When demicheleite-(Br) (BiSBr) (+2.4% biaxial strain in the (010) plane) is calculated with GLLB-SC, the hole effective mass (harmonic mean over directions) is 1.084 m₀.
We ran MACE-MPA-0 (machine-learned potential) on Ta2Ni2Al [P4/mbm] and found that its elastic stiffness coefficient c44 is 89.81 GPa, its Poisson's ratio (Hill) is 0.351, its vL (polycrystal) is 4.877 km s⁻¹, its aggregate shear-wave velocity VS is 2.334 km s⁻¹ and its Debye temperature ΘD from the average sound velocity is 319.6 K.